Computed values

formula  symmetry  system  theory  remark  result
initially clean Al(100) after adsorption of 3.1 O atoms per nm²  -  1.27 nm² surface cell  r²SCAN+rVV10  a rebuilt layer, which a real surface needn't reach; from a provisional projection  back-bond strength as mean ICOHP before modification, Al–Al bonds that stay intact at surface Al bonding to 1 added O -2.09 eV; average back-bond ICOHP to Al after surface modification (unbroken bonds, surface Al with 1 added O) -1.70 eV
low-density a-InGaZnO4 (ρ = 5.24 g/cm³)  -  O atom (bonded to 1 In, 1 Ga and 2 Zn; to 2 In and 2 Zn without the defect; 2.26 Å from the defect) at an O vacancy (charge +2; the missing O was bonded to 2 Ga and 1 Zn; nearest metals Zn at 2.3 Å, Ga at 2.5 Å, Ga at 2.7 Å, In at 3.3 Å and Ga at 3.8 Å)  HSE06 on r²SCAN geometries  such values missed their lab check; a learned potential made the glass; includes a lasting rearrangement of the glass  C_Q (e²qQ/h) of ¹⁷O 2.25 MHz
HfO2(-111) (monoclinic, hydroxylated, 2.3 terminal OH nm⁻² + 2.3 bridging OH nm⁻²)  -  surface O atom (bonded to 2 H and Hf; 0.2 Å above the adsorbate-free surface's top heavy atom) beside intact adsorbed MoOCl4, coverage 0.76 × 10¹⁴ cm⁻²  r²SCAN ΔSCF on r²SCAN+rVV10 geometries  its lab check passed, but had no case like this; partly dissociated, with a bond stretched by over 18%; a bond of the surface opens  O 1s binding energy (referenced to the vacuum level of the adsorbate-free surface, calibrated to one measured line) 539.35 eV; EB(O 1s) − EB(substrate O 1s) 4.14 eV; initial-state term of ΔEB(O 1s) relative to the substrate line 2.21 eV; O 1s final-state shift vs. the substrate line 1.93 eV
an isolated pair of neutral Br and Kr atoms  -  lowest electronic state found, relative to the separate atoms  scalar-relativistic ωB97M-V  not checked against measurements  pair interaction energy at an interatomic distance of 2.2 Å 2.288 eV; pair interaction energy at an interatomic distance of 2.4 Å 1.037 eV; pair interaction energy at an interatomic distance of 2.6 Å 0.435 eV; pair interaction energy at an interatomic distance of 2.8 Å 0.155 eV; pair interaction energy at an interatomic distance of 3 Å 0.031 eV
aqueous [AsO2(HO2)(OH)]⁻  -  tetrahedral, singlet, ligand bound by 1 O, protonated at O; ligand, in any protonation state: peroxide  ωB97M-V/SMD//B3LYP-D4 with no outer waters  -  As–O(ligand) Wiberg bond index 0.60; minimum Wiberg index of the As=O bonds 1.13; As–O(oxo) Wiberg bond order (max.) 1.14; WBO(As–OH) 0.70
alpha-Al2O3  R-3c, no. 167  point defect C_Al, charge +2, spin 1/2, about C1 symmetry, nucleus: Al with 6 O at 1.83 to 1.97 Å, 1.86 Å from the atom with the most spin  DD-PBE0 on HSE06 geometries  the isotropic part lacks core polarization  ²⁷Al isotropic hyperfine coupling constant -26.6 MHz; ²⁷Al anisotropic hyperfine constant b (A∥ = a + 2b) 1.25 MHz
free pair of neutral molybdenum and palladium atoms  -  spin treatment: unrestricted, state: lowest found  scalar-relativistic PBE0  unlike r2SCAN's  net number of unpaired electrons at 0.5 Å 4; net number of unpaired electrons at 1.6 Å 2
clean Pt(111) vs. amorphous SiO2 with 4.1 OH/nm²  -  initial uptake of MoCl5 after the inhibitor 3-hexyne (100 Pa; a full layer wherever it stays), P_prec = 10 Pa  transition-state theory on r²SCAN+rVV10 (no better than guessing on published processes)  this method missed its lab check on sticking probabilities; first steps on ideal surfaces, not a film's selectivity; one patch of a glass that a learned potential made; the limits are for a further step that takes 1 s or no time; the slab has a lower form; this approach missed its lab check on selectivity; uptake on Pt(111) is rough; uptake on SiO2 may be too low  lower bound on log10 of the ratio of uptake rates, Pt(111) to SiO2, at 250 °C -21.5; lower bound on log10 of the ratio of uptake rates, Pt(111) to SiO2, at 400 °C -19.7; lower bound on log10 of the ratio of uptake rates, Pt(111) to SiO2, at 550 °C -18.5; log10(uptake rate on Pt(111) / uptake rate on SiO2) at 250 °C, upper limit 1.0; log10(uptake rate on Pt(111) / uptake rate on SiO2) at 400 °C, upper limit -9.7; log10(uptake rate on Pt(111) / uptake rate on SiO2) at 550 °C, upper limit -8.1
amorphous In-Ga mixed oxide with a molar In-to-Ga ratio of 2:1  -  O atom (bonded to 3 In and 1 Ga; 3.07 Å from the defect) at an O vacancy (charge 0; the missing O was bonded to 1 In and 2 Ga; nearest metals Ga at 2.0 Å, In at 2.1 Å, Ga at 2.3 Å, In at 2.4 Å and In at 3.2 Å)  HSE06 on r²SCAN geometries  such values missed their lab check; a learned potential made the glass  C_Q (e²qQ/h) of ¹⁷O 2.37 MHz
cyclo[CH(SiCl)CHCHCHCH]* -> (Cp)* + SiCl* on Si-terminated NiSi2(111)  -  -  harmonic transition-state theory on r²SCAN+rVV10//rev-vdW-DF2  the same calculation in rev-vdW-DF2 missed its lab check on barriers  log10(k1/s⁻¹), forward step, T = 200 °C 5.3; log10(k1/s⁻¹), forward step, T = 300 °C 6.9; log10(k1/s⁻¹), forward step, T = 400 °C 8.0; log10 of the reverse rate coefficient in s⁻¹ per surface site at 300 °C, for unit coverages of the reacting species 8.7
gas-phase dissociation PhCHO → C7H5O (SMILES O=[C]c1ccccc1) + H  -  parent molecule: benzaldehyde  CCSD(T)//ωB97X-D3(BJ)  not checked against measurements  BDE at 0 K 3.86 eV
the gas-phase reaction SnH2Et2 → SnHEt2 + H  -  -  CCSD(T)//PBE0-D3(BJ)  -  DH_298 (bond dissociation enthalpy) 319.8 kJ mol⁻¹
the reaction CH3CH2CH2CH* → CH3CH2CH2C* + H* on Si-terminated Mo3Si(110)  -  -  harmonic transition-state theory on RPBE//rev-vdW-DF2  -  log10(k1/s⁻¹), forward step, T = 200 °C 9.3; log10(k1/s⁻¹), forward step, T = 300 °C 10.0; log10(k1/s⁻¹), forward step, T = 400 °C 10.5; log10 of the reverse rate coefficient in s⁻¹ per surface site at 300 °C, for unit coverages of the reacting species 12.0
amorphous indium gallium zinc oxide with an atomic ratio of In:Ga:Zn = 5:1:3  -  O atom (bonded to 2 In and 2 Zn; 2.55 Å from the defect) at interstitial H (charge -1; as H on metal; nearest metals In at 1.8 Å, Zn at 1.9 Å, In at 2.7 Å, Zn at 2.8 Å and Zn at 3.6 Å)  HSE06 on r²SCAN geometries  such values missed their lab check; a learned potential made the glass; usually not the lowest form at this charge  C_Q (e²qQ/h) of ¹⁷O 1.22 MHz
reaction HiPr-amd* → iPr-amd* + H* on Cu(111)  -  HiPr-amd: N,N'-diisopropylacetamidine, iPr-amd: N,N'-diisopropylacetamidinate  rev-vdW-DF2  not checked against measurements  ΔE_rxn (species adsorbed separately) 0.19 eV
BF adsorbed on the Pt(111) surface  -  -  rev-vdW-DF2  -  q_Bader(ads) 0.44 e; ΔΦ upon adsorption (1 adsorbate per 1.29 nm²) 0.10 eV; maximum harmonic vibrational wavenumber of the adsorbate 1282 cm^-1
β-Si3N4  -  (V_Si–Ge_Si) defect complex, charge -1, spin 1/2, about C1 symmetry, nucleus: Ge with 4 N at 1.80 to 1.87 Å, part of the defect, 3.73 Å from the atom with the most spin  hybrid DFT (HSE06)  the isotropic part lacks core polarization  germanium-73 hyperfine tensor eigenvalue closest to zero 0.01 MHz; intermediate-magnitude principal value of the ⁷³Ge hyperfine tensor 0.02 MHz; germanium-73 hyperfine interaction along the principal axis of strongest coupling -0.12 MHz
surface reaction Rh(CH2CHCH2)(CO)_ads → Rh(CH2CHCH2)_ads + CO_ads over Rh(111)  -  -  RPBE//rev-vdW-DF2  this method puts whole depositions too far uphill  ΔE_rxn (species adsorbed separately) 0.06 eV
ZrO2 (polar orthorhombic, No. 29) doped with In and Ta on 3.12% and 3.12% of the cation sites respectively  -  σ = 0, Zr30InTaO64 SQS (one configuration), monodomain, direction 1 = longest axis, direction 3 = +P defined from the fluorite structure  DFT (r2SCAN)  not checked against measurements  piezo coefficient d33 -1.9 pm/V; piezo coefficient d31 -4.8 pm/V; piezo coefficient d32 -2.8 pm/V; piezo coefficient d15 -4.0 pm/V; piezo coefficient d24 8.5 pm/V; piezoelectric strain coefficient d33,f of a laterally clamped film, along c -4.04 pm/V
gaseous PH2(OEt)⁺  -  doublet, cation of: ethoxyphosphine  ωB97X-D3(BJ)  -  net Hirshfeld charge on the P atom 0.58 e; Hirshfeld net atomic charge of each hydrogen atom bonded only to the central phosphorus atom 0.10 e; stockholder (Hirshfeld) charge on the EtO ligand 0.24 e; P Hirshfeld spin population 0.66; Hirshfeld ρs per terminal H at the central P 0.05; spin population on the ethoxido ligand from Hirshfeld analysis 0.23
fragmentation pathway [CHFClBr]⁺ → CFClBr + [H]⁺ (gas phase)  -  -  ωB97M-V//ωB97X-D3(BJ)  not checked against measurements  dissociation energy (T = 0 K) 6.89 eV
aqueous Si–N cleavage of the Si(OH)2F-NHSiH3 cluster model of SiN_x with water as the reactant and H3PO4 as the promoter  -  extra explicit waters: 3, etchant: 1 M, mechanism: associative  ωB97M-V/SMD//B3LYP-D4  this method missed its lab check  electronic energy of adduct INT3 minus the sum of the electronic energies of the isolated reactants -69.7 kJ mol⁻¹; electronic energy of the fourth transition structure (breaking of the Si–N bond) measured from the reactants at infinite separation -46.5 kJ mol⁻¹; Eel(product complex) − Eel(separated reactants) -101.8 kJ mol⁻¹
the reaction Ru(C2H5)Cp(CO)2(g) + 16 O3(g) → Ru(s) + 9 CO2(g) + 5 H2(g) + 16 O2(g)  -  -  ωB97M(2) with measured sublimation enthalpies  the same calculation in ωB97M-V missed its lab check  ΔH(298 K) of reaction -63.14 eV
the gas-phase dissociation ZnEt2(OMe2) → ZnEt2 + Me2O  -  -  r²SCAN-D4//ωB97X-D3(BJ)  not checked against measurements  BDE at 0 K 0.28 eV